Calculated properties

With rev-vdW-DF2, we obtain for AlI3 on Al/Rh-terminated RhAl(110) in the presence of preadsorbed chlorine (5.9 × 10¹⁴ atoms/cm²) (1.01 nm² cell) (remark: an adsorbate has partly split; a ligand has nearly left the adsorbed molecule) a shortest adsorbate-to-substrate Al–Rh bond distance of 2.59 Å, a shortest adsorbate-surface Al-Al bond length of 2.87 Å, a shortest adsorbate-to-substrate I–Rh bond distance of 2.80 Å, a shortest adsorbate-to-substrate I–Al bond distance of 2.81 Å and a longest Al–I bond in the adsorbed species of 3.17 Å.
With r2SCAN+rVV10, we obtain for a neutral S atom on C's site in H-saturated diamond(111) (0.88 nm² cell) (remark: a carrier lies partly on the slab's underside; its electronic state is in doubt) a S Bader charge (4th atomic layer) of 0.59 e and a Bader charge of the S atom (in the eighth atomic layer) of 0.56 e.
Calculations on an isolated W adatom on F-passivated Si(111) with one F per top-layer Si atom with r2SCAN+rVV10 (remark: this method missed its lab check on metal adatoms; a lower site may have been missed; the adatom is metastable, as it's lower once it enters or rearranges the surface; an idealized termination) yield an adsorption energy relative to the free atom (negative = bound) of -3.430 eV.
Calculations on the H-transfer step CH3OH(ad) + hfac(ad) → CH3O(ad) + hfacH(ad) on the (100) facet of Rh (Hhfac: hexafluoroacetylacetone (enol), hfac: hexafluoroacetylacetonate) with r2SCAN+rVV10//rev-vdW-DF2 (remark: not checked against measurements) yield a reaction energy at infinite separation of the adsorbed species of -0.44 eV.
Calculations on Ga on Si's site next to P on Ge's site in zinc-blende SiGe (F-43m) (an ordered alloy, charge 0, atom: P with 3 Si at 2.33 Å and 1 Ga at 2.44 Å, part of the defect) with PBEsol ΔSCF on r2SCAN geometries (remark: such values missed their lab check, which had only other elements; one k-point can split like atoms by about 0.3 eV) yield a ΔEB(P 2p) relative to P_Ge (q = +1) of -0.61 eV.
With rev-vdW-DF2, we obtain for SiH3N(CH3)2 adsorbed on the CH3-precovered Si-terminated NbSi2(10-12) surface (7.8 CH3/nm²) (1.53 nm² cell) (remark: this method missed its lab check on clean surfaces; the surface itself rearranges; an adsorbed state may be short-lived; it may split as it lands; may include a further rebuilding of the surface; it binds differently on the clean surface) a shift in adsorption energy vs. the clean surface (positive if weaker) of 1.35 eV.
Calculations on one impact of a neutral 25 eV Br atom on restructured amorphous Si3N4 with fluorine and NH (incident along the normal, on a line that passes 1.77 Å from H 0.7 Å above the top and 1.30 Å from N at the top, slab at 0 K, depths below the host's highest atom, negative above it) with r2SCAN molecular dynamics (remark: one trajectory, not a mean; a learned potential made the glass) yield a substrate kinetic energy Ek at 1.2 fs of 0.00 eV, a substrate kinetic energy Ek at 9.2 fs of 0.01 eV, a substrate kinetic energy Ek at 17.3 fs of 0.04 eV, a substrate kinetic energy Ek at 25.4 fs of 0.38 eV, a substrate kinetic energy Ek at 35.1 fs of 2.76 eV and a substrate kinetic energy Ek at 46 fs of 6.60 eV.
With HSE06 ΔSCF, we obtain for a Si atom (bonded to 2 Si at 2.34 to 2.38 Å and 1 Ge at 2.40 Å; 0.0 Å from the defect's centre; 0.3 Å into the Si0.75Ge0.25 from the interface) at a Si dangling bond (backed by two Si and one Ge) (charge -1; 0.3 Å into the Si0.75Ge0.25 from the interface) in a stack of nitrided SiO2 on Si0.75Ge0.25(110) coherently strained to Si (remark: atoms' shifts narrowly missed their lab check; one small model of the interface; the frozen core made Si's shifts 12% too large in test molecules) a defect-induced shift in the Si 2p binding energy of the same atom of -1.47 eV.
Calculations on bismuth on the indium site in cubic ordered In0.25Al0.75As (P-43m) (an ordered alloy, with the pure elements as reservoirs) with r2SCAN with HSE06 band edges (remark: not checked against measurements) yield a formation energy with the Fermi level at midgap of 2.16 eV and a stable charge state q at midgap EF of 0.00 e.
Calculations on an O atom (bonded to 3 Ga at 1.86 to 1.97 Å) in amorphous-phase Ga2O3 (defect-free, quenched sample 6) with LAK on r2SCAN geometries (remark: such values missed their lab check; a learned potential made the glass) yield a ¹⁷O quadrupolar coupling constant C_Q of 4.04 MHz.
With DD-r2SCAN, we obtain for Ge on Al's site in zinc-blende AlAs (F-43m) (net spin 0 μB at charge +1 and 1 μB at charge 0) (remark: such values missed their lab check) a lattice relaxation energy in charge state +1, starting from the relaxed structure of charge state 0 of 0.24 eV, a Huang–Rhys factor in charge state +1, starting from the geometry of charge state 0 of 9.3, a ħΩ (charge +1, +1/0 configuration coordinate) of 24 meV, a lattice relaxation energy in charge state 0, starting from the relaxed structure of charge state +1 of 0.22 eV, a Huang–Rhys factor in charge state 0, starting from the geometry of charge state +1 of 9.2 and a ħΩ (charge 0, +1/0 configuration coordinate) of 22 meV.
Calculations on the reaction Zr* + 4 F* + PEt3(g) → Zr vacancy + ZrF4(PEt3)(g) at a top Zr atom (originally bonded to 6 F; already out on the surface, 6.4 Å from its lattice site) on fluorinated (-111) facet of m-ZrO2 carrying 18.0 F per square nanometre (in a rebuilt form of the surface, 1.33 nm² cell) with HSE06-D3(BJ)//r2SCAN+rVV10 (remark: not checked against measurements; the surface has many rebuilt forms, and lower ones may exist; the surface is metastable, as it has a lower form) yield a ΔE_overall per atom removed of 1.48 eV.
With r2SCAN, we obtain for an O atom (bonded to 1 In and 3 Zn; 2.52 Å from the defect) at interstitial H (charge -1; as a hydroxyl; nearest metals Zn at 2.3 Å, Zn at 2.4 Å, Zn at 2.5 Å, Zn at 2.5 Å and Zn at 2.5 Å) in amorphous In-Zn oxide (In:Zn = 1:3) (remark: such values missed their lab check; a learned potential made the glass; it may ionize in a larger cell; metals trap two of the electrons, and in HSE06 such forms are almost never as stable as charge +1) a ¹⁷O quadrupolar coupling constant C_Q of 1.75 MHz and an asymmetry parameter of the nuclear quadrupole interaction of 0.77.
With detailed balance with unit sticking on rev-vdW-DF2, we obtain for Al(CH3O)I2 adsorbed on Al-terminated D023-ZrAl3(110) (remark: this method missed its lab check on binding energies) a log10 of the desorption rate constant in s⁻¹ at 200 °C of -13.4, a log10 of the desorption rate constant in s⁻¹ at 300 °C of -7.9 and a log10 of the desorption rate constant in s⁻¹ at 400 °C of -4.0.
With B3LYP-D4/C-PCM, we obtain for the second transition state in the aqueous cleavage of the Si-N bond of Si(NHSiH3)(OH)2-NHSiH3 (a cluster model of silicon nitride) by HF with H3PO4 (3 further explicit waters, etchant at 1 mol/L, its parts already together, associative path; at this point: Si-N breaks) a Si–N(leaving group) distance of 2.710 Å and an imag. freq. (abs. value) of 110 cm^-1.
Calculations on a defect pair of zirconium on the silicon site and sulfur on the oxygen site in quartz (silica) (P3221) (charge +2) with r2SCAN (remark: such values missed their lab check) yield a ΔEB(O 1s) w.r.t. perfect bulk (initial-state approx., 1 atom, 1.5 Å from defect center) of 4.03 eV, an O 1s binding energy shift from the defect-free crystal in the initial-state approximation, for one atom 2.2 Å from the defect centre (lower value of 2 site types at this distance) of 1.64 eV, an initial-state chemical shift of the oxygen 1s binding energy, referenced to the perfect lattice, for the atom with the higher value of 2 distinct kinds lying 2.2 Å from the centre of the defect of 1.80 eV, a ΔEB(Si 2p) w.r.t. perfect bulk (initial-state approx., 1 atom, 2.9 Å from defect center) of 1.40 eV, a ΔEB(Si 2p) w.r.t. perfect bulk (initial-state approx., 1 atom, 3.1 Å from defect center) of 2.51 eV and a ΔEB(Si 2p) w.r.t. perfect bulk (initial-state approx., 1 atom, 3.4 Å from defect center) of 1.36 eV.
Calculations on a C atom (bonded to 2 O, and to O and Hf of the surface) of intact adsorbed CO2 on HfO2(001) (monoclinic, clean surface) (coverage 0.95 per nm²) with r2SCAN+rVV10 (remark: the surface is metastable, as it has a lower form) yield a shortest C–O bond of 1.25 Å, a largest bonded C–O distance of 1.31 Å, a length of the C-O bond to the substrate of 1.30 Å, a length of the C-Hf bond to the substrate of 2.65 Å and a vertical offset Δz from the highest non-H atom of the pre-adsorption surface of 0.3 Å.
With CCSD(T)//ωB97X-D3(BJ), we obtain for the gas-phase dissociation SiF2(OSiMe3) → SiF2 + OSiMe3 (remark: not checked against measurements) a bond dissociation energy at 0 K of 3.76 eV.
Calculations on CH3C(O)CHCCH2 adsorbed on Si-terminated PtSi(011) (axes b < a < c) precovered with 15.8 Si per nm² (1.58 nm² cell) with optB88-vdW//rev-vdW-DF2 (remark: the same calculation in rev-vdW-DF2 missed its lab check on clean surfaces; the surface itself rearranges; the search may have missed a lower arrangement of the layer) yield an adsorption energy E_ads (negative = bound) of -3.22 eV and a shift in adsorption energy vs. the clean surface (positive if weaker) of 0.12 eV.
Calculations on the reaction AlH3(N(CH3)3)* → AlH3* + N(CH3)3* on Al-terminated RuAl(100) precovered with 14.9 Al per nm² (1.07 nm² cell) with RPBE//rev-vdW-DF2 (remark: the layer is metastable) yield a transition-state energy referenced to the vapour-phase reactant of 0.17 eV.
With HSE06-D3(BJ)//r2SCAN+rVV10, we obtain for the reaction O-H* + (O)2GaEt* → (O)3Ga* + C2H6 (later ligand exchange; following O-H* + GaEt3 → O-GaEt2* + C2H6 and then O-H* + O-GaEt2* → (O)2GaEt* + C2H6; the grafted Ga is bonded to two O and one OH of the surface) on hydroxylated α-Al2O3(0001), with 15.3 bridging OH per nm² (1.37 nm² cell) (remark: r2SCAN+rVV10 missed its lab check on barriers) an energy barrier of 1.61 eV and a reverse energy barrier from the product state before desorption of 1.30 eV.
With harmonic transition-state theory on r2SCAN+rVV10//rev-vdW-DF2, we obtain for the reaction OCCH2CC(O)O* → CH2CC(O)O* + CO* on Ir(100) (remark: the same calculation in rev-vdW-DF2 missed its lab check on barriers) a log10 of the forward rate constant in s⁻¹ at 200 °C of 5.8, a log10 of the forward rate constant in s⁻¹ at 300 °C of 7.2, a log10 of the forward rate constant in s⁻¹ at 400 °C of 8.2 and a log10 of the backward rate constant in site⁻¹ s⁻¹ at 300 °C and unit coverages of -2.2.
Calculations on a suspended (0001)-oriented film, 2.38 nm in thickness, of hexagonal Co (cobalt) (P63/mmc) (12 atomic layers, 300 K, current along [11-20]) with PBEsol (remark: not checked against measurements) yield a Sharvin conductance per unit width with EF shifted by -0.2 eV of 33.6 G₀/nm, a Sharvin conductance per unit width with EF shifted by -0.1 eV of 34.2 G₀/nm, a Sharvin conductance per unit width with EF shifted by +0.1 eV of 36.7 G₀/nm and a Sharvin conductance per unit width with EF shifted by +0.2 eV of 38.1 G₀/nm.
Calculations on O on C's site next to a vacancy of C in C (Fd-3m) (charge +1, spin 1/2, about Cs symmetry, nucleus: C with 4 C at 1.54 to 1.56 Å, 2.43 Å from the atom with the most spin, mean of 2 alike) with r2SCAN on HSE06 geometries (remark: may be spin-contaminated) yield a spin-up minus spin-down electron count in the atom's Voronoi cell of 0.036 electrons.
With r2SCAN, we obtain for an O atom (bonded to 2 In and 2 Zn; 3.44 Å from the defect) at interstitial H (charge +1; as a hydroxyl; nearest metals Zn at 2.5 Å, Zn at 2.5 Å, Zn at 2.5 Å, In at 2.7 Å and In at 2.8 Å) in amorphous indium zinc oxide with an atomic In:Zn ratio of 1:1 (remark: not checked against measurements; a learned potential made the glass; includes a lasting rearrangement of the glass; without the cell's charged background, about 0.2 eV higher per unit of positive charge; with the core hole its sign may differ) an O 1s BE shift (initial state only) vs. mean O BE of the defect-free film of 0.34 eV and a change in the atom's initial-state O 1s binding energy on introducing the defect of 0.27 eV.
With PBEsol (partly with r2SCAN force constants) + T-matrix and Boltzmann transport, we obtain for cobalt on the gallium site in zinc-blende gallium antimonide (F-43m) (charge -1, 3 unpaired electrons, no free-carrier scattering, 1e20 defects/cm³) (remark: the same calculation in r2SCAN missed its lab check on dopants that give free carriers; the defect's scattering is probably a little low; leaves out scattering by the defect's spin or reorientation; the host's gap nearly or wholly closes in this functional) a lattice contribution to thermal conductivity at 300 K including boundary scattering with Lb = 20 nm of 3.70 W/(m·K), a lattice contribution to thermal conductivity at 300 K including boundary scattering with Lb = 100 nm of 7.81 W/(m·K) and a lattice contribution to thermal conductivity at 300 K including boundary scattering with Lb = 1000 nm of 15.4 W/(m·K).
Calculations on Ru(chd)(CO)3 adsorbed on Ru(10-15) precovered with 5.9 CO per nm² (1.69 nm² cell, chd: 1,3-cyclohexadiene) with rev-vdW-DF2 yield a shortest adsorbate-surface Ru-Ru bond length of 2.71 Å, a shortest adsorbate-to-substrate C–Ru bond distance of 2.01 Å, a shortest adsorbate-to-substrate O–Ru bond distance of 2.21 Å, a longest Ru–C bond in the adsorbed species of 2.30 Å, a maximum C-C bond length within the adsorbate of 1.53 Å and a longest C–O bond in the adsorbed species of 1.30 Å.
With ωB97M-V/C-PCM//B3LYP-D4, we obtain for the aqueous cleavage of the Ge-Ge bond of GeH(GeH3)2-GeH3 (a cluster model of germanium) by water (helped by H3PO4) (3 further explicit waters, etchant at 1 mol/L, direct path with no adduct) (remark: this method missed its lab check; in ωB97M-V/SMD it lies below a neighboring minimum, so is no barrier from that side) a Gibbs free energy of the second transition state (H transfer) relative to the separated reactants at 25 °C of 181.1 kJ mol⁻¹.
Calculations on the Sc-terminated ScSi(010) slab with one Zn atom substituted for Sc in its uppermost atomic plane (axes c < a < b) with rev-vdW-DF2 (remark: this method missed its lab check on pure metals) yield a substitution energy E_sub (Zn on the Sc site, elemental solid reference states) of 1.97 eV and a segregation energy relative to the equivalent site 4.8 Å below the surface (negative if this site is favored) of -0.70 eV.
With HSE06, we obtain for an interstitial silicon atom in zinc-blende cadmium telluride (F-43m) (with the pure elements as reservoirs) (remark: a lower state may be missing; not checked against measurements) a formation energy with the Fermi level at midgap of 2.88 eV, a stable charge state q at midgap EF of 2 e, a defect formation energy at the valence band maximum (q = +2) of 1.30 eV and a defect formation energy at the valence band maximum (q = 0) of 3.57 eV.
Calculations on oxygen vacancy near the HfO2/Ge(001) interface (0.2 Å into the amorphous HfO2 from interface 2, the lower (001) face of Ge against HfO2, at a site bonded to 2 Ge + 1 Hf) with HSE06 (remark: one site in one model; includes a wider rearrangement of the stack; the carrier is trapped on other atoms nearby; this method missed its lab check) yield a defect effective U parameter centered on charge state 0 of 2.21 eV.
With r2SCAN, we obtain for vacancy-mediated ruthenium diffusion in cubic NiSi2 (nickel disilicide) (Fm-3m) (on Ni's site, paired with a vacancy of Ni) (remark: not checked against measurements) an Eb(solute–vacancy), with Eb > 0 for attraction of 0.03 eV.